- YIn (R-3m): PET-OMAD-S (machine-learned potential) bulk modulus B_0 59 GPa
- ZrTaAlC (Cm): HSE03 volume 16 Å³ per atom
- MgTiAuZn (F-43m): HSE06 E_f -0.3 eV/atom
- ordered W0.25Mo0.75N (P-3m1): r2SCAN unit cell dimension a 2.842 Å, c lattice constant 11.45 Å, calculated density 10.94 g cm⁻³, average nearest-neighbor distance 2.159 Å
- ordered Si0.625Ge0.375 (Cm): PET-MAD-S 1.6 (machine-learned potential) ω_max(Γ) of the simulation cell 474.4 1/cm, alloy formation energy referenced to the P63/mmc phases of silicon and germanium 5.799 meV atom⁻¹
- hexagonal hafnium diboride: r2SCAN intrinsic resistivity at 300 K 5 micro-ohm cm; vs experimental value: resistivity = 10 μΩ cm
- TiTaNb2Mo4 (R-3m): r2SCAN+rVV10 density of states N(E) averaged over approximately E_F ± 0.2 eV 0.939 states/eV per atom
- Al3BN2P2 (Cm), with the lattice vectors of Al3BN2As2: PBEsol theoretical minimum direct band gap 0.387 eV
- Y2SiSe (P4/mmm), with the lattice vectors of Sc2SiSe: LDA theoretical VBM–CBM gap 0.0 eV
- Fe4Ga3 (I4/mmm): PBEsol aggregate shear-wave velocity V_S 2.696 km/s, Θ_D (elastic) 389.1 K
- LaRuSi (P4/nmm): LDA density of states N(E) averaged over approximately E_F ± 0.4 eV 0.688 states/eV per atom
- Be2Si2AsP3 (C2): r2SCAN+D3(BJ) electron band mass 0.35 m_e